Calculated properties

Task: estimate the DFT-LDA result for NaAuSe (Cmcm) (remark: doubtful: it relaxed to a cell whose proportions differ from the given one's by over 8%).
Answer: formation energy from the elements -0.5 eV atom⁻¹

Task: estimate the AM05 result for VRuCoAl (P4mm).
Answer: theoretical band gap 0.0 eV